PET-OMat-S (machine-learned potential) run on Pt2SeSTe2 in P3m1, no. 156 (remark: doubtful: it includes the strain energy of another functional's geometry) finished: mixing energy relative to PtSTe and PtSeTe in the P-3m1 structure = 4.617 meV per atom